chalcopyrite ZnSnN2 in I-42d, No. 122, neutral N monovacancy, N-rich
functional: r²SCAN
formation energy before geometry optimization: 1.06 eV

GdTe in Fm-3m, No. 225, (110) surface plane, top layer GdTe, then GdTe
functional: r²SCAN+rVV10
work function Φ: 2.99 eV

D019 WCo3 in P63/mmc, dilute Zn solute
functional: r²SCAN
remark: it replaces Co; with a chemical potential of 0.0 eV for the replaced atom
heat of solution with respect to the pure elemental solute: 0.41 eV

m-HfO2, substitutional Si impurity at the Hf site complexed with an O interstitial
functional: r²SCAN
remark: some electrons of Si_Hf–O_i(-4) may be the host's own; Si_Hf–O_i(-4) may not be converged
metastable E(−3/−4) - E_VBM: 4.57 eV

Ni3Ge in I4/mmm, (101) surface, ending in half a plane of Ge over Ni
functional: r²SCAN
work function Φ: 4.80 eV

Sr3GaN3 in P63/m, No. 176, Sr monovacancy, in the growth that favours it most
functional: r²SCAN with HSE06 band edges
remark: further charges may be stable
ΔEf(q = +3) with the Fermi energy at the VBM: 2.55 eV
ΔEf(q = +2) with the Fermi energy at the VBM: 2.70 eV
ΔEf(q = 0) with the Fermi energy at the VBM: 4.74 eV
ΔEf(q = -1) with the Fermi energy at the VBM: 5.61 eV
ΔEf(q = -2) with the Fermi energy at the VBM: 6.64 eV

CdBeSe2 in Pna21, Br on Se's site, site 4a at 0.05 0.6 0.66, in the growth that favours it most
functional: r²SCAN with HSE06 band edges
remark: further charges may be stable
ΔEf(q = +1) with the Fermi energy at the VBM: -0.96 eV
ΔEf(q = -1) with the Fermi energy at the VBM: 4.35 eV

AlN in Fm-3m, No. 225, substitutional Si impurity at the Al site
functional: HSE
E(+1/−1) - E_VBM: 5.19 eV
E_CBM - E(+1/−1): 0.87 eV